Computed values

When (111) cleavage through a layer of substitutional Ga on Al sites in Al (aluminium) (Fm-3m, no. 225) (3.63 Ga atoms/nm² (1 per 4 primitive surface cells), charge-neutral supercell, cleaved between atomic layers 2.30 Å apart) is calculated with r2SCAN (remark: not checked against measurements), the rigid ΔW_sep per Ga atom (doped minus pure crystal) is -0.26 eV, the maximum traction under rigid separation is 12.4 GPa and the peak traction change Δσ_max/σ_max,0 relative to the pure crystal is -9.1 %.